Computed values

According to PBEsol+SOC, HfFe2Al (P4/mmm) has a D(E) averaged from about 0.4 eV below to about 0.4 eV above EF of 1.061 states/eV per atom, a maximum site-projected spin moment of 0.419 μ_B and a largest magnitude of the atomic orbital moment μL of 0.031 μ_B. At the DFT-r2SCAN level, a neutral Ti monovacancy (V_Ti) in Ti-Mn-Co compound TiMnCo₄ (F4̄3m, cubic) (simulation box of 24 atoms) (remark: doubtful) shows a D(E) averaged from about 0.4 eV below to about 0.4 eV above EF of 0.820 states/eV per atom, a spin polarization ratio near the Fermi energy of -57.79 %, a net magnetic moment of the simulation cell (spin only) of 38.79 μ_B and a maximum site-projected spin moment of 3.814 μ_B. At the BLYP level, WMn2 (P63/mmc) shows a D(E) averaged from about 0.4 eV below to about 0.4 eV above EF of 1.266 states/eV per atom. At the vdW-DF3-opt2 level, the barium niobium titanium oxide Ba₃Nb₂TiO₉ (P3̄m1, trigonal) shows a D(E) averaged from about 0.4 eV below to about 0.4 eV above EF of 0.247 states/eV per atom. According to DFT-PBEsol, the scandium sulfide Sc₅S₆ (C2/m, monoclinic) has a D(E) averaged from about 0.4 eV below to about 0.4 eV above EF of 0.375 states/eV per atom. According to BEEF-vdW, a neutral Cu monovacancy (V_Cu) in Ba-Au-Cu compound Ba₂AuCu (Pmc2₁, orthorhombic) (simulation box of 32 atoms) has a D(E) averaged from about 0.4 eV below to about 0.4 eV above EF of 0.713 states/eV per atom. According to optB86b-vdW, the Ti-Cu-Pb compound Ti₃Cu₂Pb₃ (P6̄2m, hexagonal) has a D(E) averaged from about 0.4 eV below to about 0.4 eV above EF of 0.856 states/eV per atom. According to DFT-r2SCAN, V₃BC (Cmcm, orthorhombic) has a D(E) averaged from about 0.4 eV below to about 0.4 eV above EF of 0.403 states/eV per atom and a mixing enthalpy with respect to Cmcm V₃C₂ and Cmcm V₃B₂ of -153.5 meV per atom.